Simulation summary

Within r2SCAN-L, a substitutional Ga impurity at the Sb site in A15 SbV₃ in Pm3̄n, #223 (substitution level 1/8) is found to have a substitution energy of 0.2 eV.

A neutral Ge-site vacancy (site 7 of 8) in CGe₈Sn₅ in Cm, #8 (42-atom supercell) was studied in hybrid DFT (HSE06), where its calculated gap between filled and empty levels equals 0.000 eV.